At the r2SCAN+rVV10 level, C12H17NO4 (C2/c, no. 15) shows a nearest-neighbour bond length d(C–H) of 1.08 Å, a nearest-neighbour bond length d(H–O) of 1.21 Å, a nearest-neighbour bond length d(C–O) of 1.24 Å, a shortest C–C bond length of 1.39 Å and a nearest-neighbour bond length d(C–N) of 1.49 Å.

According to r2SCAN+rVV10, In2SrBa2Sb4 (C2/m, no. 12) has a nearest-neighbour bond length d(In–Sb) of 2.81 Å, a nearest-neighbour bond length d(Sr–Sb) of 3.35 Å and a nearest-neighbour bond length d(Ba–Sb) of 3.54 Å.

According to r2SCAN meta-GGA, Zn2CoMg (I4/mmm, no. 139) has a nearest-neighbour bond length d(Mg–Co) of 2.63 Å and a shortest Zn–Zn bond length of 2.63 Å.

According to r2SCAN meta-GGA, HgKF2 (Pm, no. 6) has a nearest-neighbour bond length d(Hg–F) of 2.11 Å and a nearest-neighbour bond length d(K–F) of 2.55 Å.

At the r2SCAN+rVV10 level, SnMgK2Te4 (I-42m, no. 121) shows a nearest-neighbour bond length d(Sn–Te) of 2.77 Å, a nearest-neighbour bond length d(Mg–Te) of 2.84 Å and a nearest-neighbour bond length d(K–Te) of 3.64 Å.

According to r2SCAN meta-GGA, AlZnCu2S4 (I-42m, no. 121) has a nearest-neighbour bond length d(Al–S) of 2.27 Å, a nearest-neighbour bond length d(Cu–S) of 2.28 Å and a nearest-neighbour bond length d(Zn–S) of 2.33 Å.

According to r2SCAN meta-GGA, Cu2Ca2BaGe2 (R-3m, no. 166) has a nearest-neighbour bond length d(Cu–Ge) of 2.60 Å, a nearest-neighbour bond length d(Ca–Ge) of 2.92 Å and a nearest-neighbour bond length d(Ba–Cu) of 3.52 Å.

According to r2SCAN meta-GGA, Bi2Rh3S2 (R-3m, no. 166) has a nearest-neighbour bond length d(Rh–S) of 2.32 Å, a nearest-neighbour bond length d(Rh–Bi) of 2.81 Å and a nearest-neighbour bond length d(Bi–S) of 2.91 Å.

According to r2SCAN meta-GGA, SrLaPd5Ge2 (P4/mmm) has a nearest-neighbour bond length d(Pd–Ge) of 2.46 Å, a shortest Pd–Pd bond length of 3.01 Å, a nearest-neighbour bond length d(Sr–Pd) of 3.01 Å and a nearest-neighbour bond length d(La–Pd) of 3.25 Å.

According to r2SCAN meta-GGA, NbRh7 (Fm-3m) has a nearest-neighbour bond length d(Nb–Rh) of 2.71 Å and a shortest Rh–Rh bond length of 2.71 Å.

At the r2SCAN meta-GGA level, LiAc(CO3)2 (C2/c) shows a nearest-neighbour bond length d(C–O) of 1.27 Å, a nearest-neighbour bond length d(Li–O) of 1.88 Å and a nearest-neighbour bond length d(Ac–O) of 2.60 Å.

According to r2SCAN meta-GGA, HfCrLiSe4 (P2/m, no. 10) has a nearest-neighbour bond length d(Cr–Se) of 2.58 Å, a nearest-neighbour bond length d(Hf–Se) of 2.66 Å and a nearest-neighbour bond length d(Li–Se) of 2.71 Å.

At the r2SCAN meta-GGA level, RuKRbF6 (P312, no. 149) shows a nearest-neighbour bond length d(Ru–F) of 1.93 Å, a nearest-neighbour bond length d(K–F) of 2.60 Å and a nearest-neighbour bond length d(Rb–F) of 2.84 Å.

At the r2SCAN meta-GGA level, SnNi2Ca6 (Immm, no. 71) shows a shortest Ni–Ni bond length of 2.29 Å, a nearest-neighbour bond length d(Ca–Ni) of 2.90 Å and a nearest-neighbour bond length d(Ca–Sn) of 3.20 Å.

According to r2SCAN meta-GGA, Sn2V (P6222, no. 180) has a nearest-neighbour bond length d(V–Sn) of 2.94 Å.

At the r2SCAN meta-GGA level, YInSn2 (P4/mmm) shows a nearest-neighbour bond length d(In–Sn) of 3.28 Å and a nearest-neighbour bond length d(Y–Sn) of 3.28 Å.

According to r2SCAN meta-GGA, RhMgAgF6 (P-31c, no. 163) has a nearest-neighbour bond length d(Rh–F) of 1.99 Å, a nearest-neighbour bond length d(Mg–F) of 2.00 Å and a nearest-neighbour bond length d(Ag–F) of 2.44 Å.

According to r2SCAN meta-GGA, Sn4ZnMo (I4/mcm, no. 140) has a nearest-neighbour bond length d(Mo–Zn) of 2.68 Å and a nearest-neighbour bond length d(Mo–Sn) of 2.90 Å.

At the r2SCAN meta-GGA level, PdIr5Mo2 (Amm2, no. 38) shows a shortest Ir–Ir bond length of 2.69 Å, a nearest-neighbour bond length d(Mo–Ir) of 2.70 Å and a nearest-neighbour bond length d(Mo–Pd) of 2.71 Å.

At the r2SCAN meta-GGA level, Zn2Au5Pd5 (C2/m, no. 12) shows a nearest-neighbour bond length d(Pd–Zn) of 2.67 Å, a nearest-neighbour bond length d(Au–Zn) of 2.73 Å, a nearest-neighbour bond length d(Pd–Au) of 2.74 Å and a shortest Pd–Pd bond length of 2.83 Å.

According to r2SCAN meta-GGA, Ti3C2 (Fddd, no. 70) has a nearest-neighbour bond length d(Ti–C) of 2.09 Å.

According to r2SCAN+rVV10, Rb2AgH3 (Fmmm) has a nearest-neighbour bond length d(Ag–H) of 1.73 Å and a nearest-neighbour bond length d(Rb–H) of 2.87 Å.

According to r2SCAN meta-GGA, Cs2HPO4·2H2O (P21/c, no. 14) has a nearest-neighbour bond length d(H–O) of 0.98 Å, a nearest-neighbour bond length d(P–O) of 1.53 Å and a nearest-neighbour bond length d(Cs–O) of 3.02 Å.

According to r2SCAN meta-GGA, Nb2Rh3Pt (Cmmm) has a nearest-neighbour bond length d(Nb–Rh) of 2.70 Å and a nearest-neighbour bond length d(Rh–Pt) of 2.75 Å.